First-principles data

| compound | case | functional | remark | isotropic hyperfine constant a_iso of ¹³⁹La [MHz] | ¹³⁹La dipolar hyperfine term A_dip (A∥ = A_iso + 2A_dip) [MHz] |
|---|---|---|---|---|---|
| A-La2O3 | nearest-neighbor N_O–Zr_La pair, charge +1, spin 1/2, on the O site with 6 La at a mean 2.73 Å, about C1 symmetry, nucleus: La with 6 O at 2.35 to 2.72 Å and 1 N at 2.76 Å, 2.76 Å from the atom with the most spin | PBEsol on HSE06 geometries | this charge is never the stable one; the isotropic part lacks core polarization | -10.4 | 2.04 |